Calculated properties

Ni8Sb (I4/mmm) was studied in r²SCAN+rVV10, where its magnetic moment per atom equals 0.43 μB per atom.
Sc3MnAl3Si2 (P-62m) was studied in r²SCAN (remark: not the ground state), where its magnetic moment per atom equals 0.21 μB per atom.
Within r²SCAN, a (110)-oriented surface of MgMnAu2 (Fm-3m) (4.5 Å thick) is found to have a magnetic moment per atom of 1.13 μB per atom.
A (010)-oriented surface of MnIr5 (Cmmm) (22.7 Å thick) was studied in r²SCAN, where its magnetic moment per atom equals 0.38 μB per atom.